r2SCAN meta-GGA gives RhScGe (space group P-62m, no. 189) a Sc-3d N(EF) per eV per Sc atom of 0.34, a Rh-4d N(EF) per eV per Rh atom of 0.38, a Ge-4s N(EF) per eV per Ge atom of 0.019 and a Ge-4p N(EF) per eV per Ge atom of 0.21.

r2SCAN meta-GGA predicts that Pd2RhS2 (space group Ibam) has a Pd-4d N(EF) per eV per Pd atom of 0.40, a Rh-4d N(EF) per eV per Rh atom of 0.54 and a S-3p N(EF) per eV per S atom of 0.32.

r2SCAN meta-GGA predicts that Ir2Ni (space group I4/mmm, no. 139) has a Ni-3d N(EF) per eV per Ni atom of 0.97 and an Ir-5d N(EF) per eV per Ir atom of 0.92.

r2SCAN meta-GGA gives Rh2NiLa4 (space group Fdd2, no. 43) a La-5d N(EF) per eV per La atom of 0.65, a La-4f N(EF) per eV per La atom of 0.073, a Ni-3d N(EF) per eV per Ni atom of 0.18 and a Rh-4d N(EF) per eV per Rh atom of 0.17.

r2SCAN meta-GGA predicts that Ag2Ca2Si (space group Immm, no. 71) has a Ca-3d N(EF) per eV per Ca atom of 0.28, an Ag-4d N(EF) per eV per Ag atom of 0.021 and a Si-3p N(EF) per eV per Si atom of 0.19.

r2SCAN meta-GGA gives GaFe3Ge2 (space group P6/mmm, no. 191) a Fe-3d N(EF) per eV per Fe atom of 0.45, a Ga-4s N(EF) per eV per Ga atom of 0.002, a Ga-4p N(EF) per eV per Ga atom of 0.095, a Ge-4s N(EF) per eV per Ge atom of 0.025 and a Ge-4p N(EF) per eV per Ge atom of 0.12.

r2SCAN meta-GGA predicts that ZnAu3Mg4Sr2 (space group P-4m2, no. 115) has a Sr-4d N(EF) per eV per Sr atom of 0.79, an Au-5d N(EF) per eV per Au atom of 0.043 and a Zn-3d N(EF) per eV per Zn atom of 0.004.

r2SCAN meta-GGA gives Co2Fe (space group I4/mmm, no. 139) a Fe-3d N(EF) per eV per Fe atom of 0.25 and a Co-3d N(EF) per eV per Co atom of 0.67.

r2SCAN meta-GGA predicts that AlZr3N (space group Cmcm, no. 63) has a Zr-4d N(EF) per eV per Zr atom of 0.72, an Al-3p N(EF) per eV per Al atom of 0.20 and a N-2p N(EF) per eV per N atom of 0.043.

r2SCAN meta-GGA predicts that CoRu2Ga3 (space group P4/mmm) has a Co-3d N(EF) per eV per Co atom of 0.64, a Ru-4d N(EF) per eV per Ru atom of 1.29, a Ga-4s N(EF) per eV per Ga atom of 0.008 and a Ga-4p N(EF) per eV per Ga atom of 0.11.

r2SCAN meta-GGA gives Zn2ZrCa (space group P4/mmm, no. 123) a Ca-3d N(EF) per eV per Ca atom of 0.36, a Zr-4d N(EF) per eV per Zr atom of 0.79 and a Zn-3d N(EF) per eV per Zn atom of 0.009.

r2SCAN meta-GGA predicts that L10 FePt (space group P4/mmm) has a Fe-3d N(EF) per eV per Fe atom of 0.81 and a Pt-5d N(EF) per eV per Pt atom of 0.23.

r2SCAN+rVV10 predicts that BiSnIn3 (space group C2/m, no. 12) has an In-5s N(EF) per eV per In atom of 0.092, an In-5p N(EF) per eV per In atom of 0.33, a Sn-5s N(EF) per eV per Sn atom of 0.078, a Sn-5p N(EF) per eV per Sn atom of 0.39, a Bi-6s N(EF) per eV per Bi atom of 0.044 and a Bi-6p N(EF) per eV per Bi atom of 0.43.

r2SCAN meta-GGA predicts that Ga2Au9Ca3 (space group Pnnm, no. 58) has a Ca-3d N(EF) per eV per Ca atom of 0.28, an Au-5d N(EF) per eV per Au atom of 0.071, a Ga-4s N(EF) per eV per Ga atom of 0.079 and a Ga-4p N(EF) per eV per Ga atom of 0.55.

r2SCAN meta-GGA gives InAu8Sb4 (space group P-1, no. 2) an Au-5d N(EF) per eV per Au atom of 0.11, an In-5s N(EF) per eV per In atom of 0.073, an In-5p N(EF) per eV per In atom of 0.36, a Sb-5s N(EF) per eV per Sb atom of 0.043 and a Sb-5p N(EF) per eV per Sb atom of 0.60.

r2SCAN meta-GGA gives Sn6CuSc2 (space group Cmmm, no. 65) a Sc-3d N(EF) per eV per Sc atom of 0.50, a Cu-3d N(EF) per eV per Cu atom of 0.057, a Sn-5s N(EF) per eV per Sn atom of 0.048 and a Sn-5p N(EF) per eV per Sn atom of 0.23.

r2SCAN meta-GGA predicts that Ru5Zr2MgB2 (space group P4/mbm, no. 127) has a Zr-4d N(EF) per eV per Zr atom of 0.54, a Ru-4d N(EF) per eV per Ru atom of 1.06 and a B-2p N(EF) per eV per B atom of 0.14.

r2SCAN+rVV10 gives Bi5Y6Sb (space group C2/m, no. 12) an Y-4d N(EF) per eV per Y atom of 0.15, a Bi-6s N(EF) per eV per Bi atom of 0.00, a Bi-6p N(EF) per eV per Bi atom of 0.086, a Sb-5s N(EF) per eV per Sb atom of 0.00 and a Sb-5p N(EF) per eV per Sb atom of 0.072.

r2SCAN meta-GGA predicts that PdHfAs (space group I4/mmm, no. 139) has a Hf-5d N(EF) per eV per Hf atom of 0.58, a Pd-4d N(EF) per eV per Pd atom of 0.28, an As-4s N(EF) per eV per As atom of 0.020 and an As-4p N(EF) per eV per As atom of 0.11.

r2SCAN meta-GGA predicts that MoV2 (space group Fmmm, no. 69) has a V-3d N(EF) per eV per V atom of 1.10 and a Mo-4d N(EF) per eV per Mo atom of 0.46.

r2SCAN meta-GGA gives PdMgCa2 (space group P4/mmm, no. 123) a Ca-3d N(EF) per eV per Ca atom of 0.69 and a Pd-4d N(EF) per eV per Pd atom of 0.095.

r2SCAN meta-GGA predicts that Zr20Ge13 (space group P2/m, no. 10) has a Zr-4d N(EF) per eV per Zr atom of 0.66, a Ge-4s N(EF) per eV per Ge atom of 0.005 and a Ge-4p N(EF) per eV per Ge atom of 0.086.

r2SCAN meta-GGA gives TiCrCuS4 (space group P2/m, no. 10) a Cu-3d N(EF) per eV per Cu atom of 0.027, a Cr-3d N(EF) per eV per Cr atom of 0.006, a Ti-3d N(EF) per eV per Ti atom of 0.043 and a S-3p N(EF) per eV per S atom of 0.013.

r2SCAN meta-GGA gives VRh4Ga3 (space group P4/mmm) a V-3d N(EF) per eV per V atom of 0.87, a Rh-4d N(EF) per eV per Rh atom of 0.34, a Ga-4s N(EF) per eV per Ga atom of 0.014 and a Ga-4p N(EF) per eV per Ga atom of 0.12.